DFT results

SrNi3Sn2 (space group P63/mmc, #194)
functional: r²SCAN
unscreened free-electron (Drude) plasma energy: 4.48 eV
smallest principal Drude plasma energy ħω_p: 1.47 eV
lowest plasmon energy: 13.01 eV
LSPR quality factor −ε′/ε″ (λ = 633 nm): 0.16
opaque-surface solar absorptance α_sol: 44 %
visible light transmission (VLT) through a 10 nm film: 42 %

SrMgZnIn2 (space group I-4m2, #119)
functional: r²SCAN
interband part of Im ε(ω) at a photon energy of 0.5 eV: 26
interband part of Im ε(ω) at a photon energy of 0.75 eV: 18
interband part of Im ε(ω) at a photon energy of 1 eV: 13
interband part of Im ε(ω) at a photon energy of 1.25 eV: 13
interband part of Im ε(ω) at a photon energy of 1.5 eV: 16
interband part of Im ε(ω) at a photon energy of 2 eV: 23

Mg2Co5CuB2 (space group Pbam, #55)
functional: r²SCAN
theoretical E_gap: 0.00 eV

LaMgAu4In2 (space group R-3m, #166)
functional: r²SCAN
energy width ΔE of the hyperbolic window: 0.00 eV
interband ε2 averaged over 800–2500 nm: 47

Hf2Rh5Au (space group Pbam)
functional: r²SCAN
interband part of Im ε(ω) at a photon energy of 3 eV: 26
interband part of Im ε(ω) at a photon energy of 5 eV: 10

YCu11Si (space group C2/m, #12)
functional: r²SCAN
interband part of Im ε(ω) at a photon energy of 0.5 eV: 99
interband part of Im ε(ω) at a photon energy of 0.75 eV: 80
interband part of Im ε(ω) at a photon energy of 1 eV: 54
interband part of Im ε(ω) at a photon energy of 1.25 eV: 34
interband part of Im ε(ω) at a photon energy of 1.5 eV: 25
interband part of Im ε(ω) at a photon energy of 2 eV: 13

In24Sn5 (space group I-43m, #217)
functional: r²SCAN
nearest-neighbour spacing d(Sn–Sn): 3.05 Å
nearest-neighbour spacing d(In–In): 3.18 Å

SrNi2Ga2 (space group P4/nmm)
functional: r²SCAN
elastic constant C11: 138 GPa
elastic constant C12: 48.0 GPa
elastic constant C13: 74.0 GPa
elastic constant C33: 104 GPa
elastic constant C44: 36.3 GPa
elastic constant C66: 14.5 GPa

SrAu5Sb2 (space group Immm, #71)
functional: r²SCAN
unscreened free-electron (Drude) plasma energy: 4.56 eV
smallest principal Drude plasma energy ħω_p: 4.19 eV
lowest plasmon energy: 10.32 eV
LSPR quality factor −ε′/ε″ (λ = 633 nm): 0.13
opaque-surface solar absorptance α_sol: 42 %
visible light transmission (VLT) through a 10 nm film: 26 %

La2Cd3Sn3 (space group Pmmm, #47)
functional: r²SCAN
nearest-neighbour spacing d(Cd–Cd): 3.25 Å
nearest-neighbour bond length d(La–Sn): 3.27 Å
nearest-neighbour bond length d(Cd–Sn): 3.31 Å

SrPd6Ag6 (space group Immm, #71)
functional: r²SCAN
average volume per atom: 17.8 Å^3/atom

NiPt2 (space group Pnma, #62)
functional: r²SCAN
m(Ni): 1.10 μB

Ga2TeSeS (space group Cc, #9)
functional: r²SCAN+rVV10
K0: 34 GPa

Ba2Pd (space group Pnma, #62)
functional: r²SCAN
intraband plasma frequency: 2.12 eV
vF,rms: 2.85 ×10⁵ m/s
resistivity–mean free path product (ρλ): 34.4 ×10⁻¹⁶ Ω m²
ħω_p,min: 1.48 eV
highest plasma frequency ωp in any direction: 2.54 eV
ρ0λ along the best axis: 26.5 ×10⁻¹⁶ Ω m²

ZrNiCd (space group Cmcm)
functional: r²SCAN
average Bader charge of Zr: 1.49 e
average Bader charge of Ni: -1.16 e
average Bader charge of Cd: -0.33 e

Rb3AgHg2Cl8 (space group P-3m1, #164)
functional: r²SCAN
r2SCAN-calculated gap in the absence of spin-orbit effects: 1.78 eV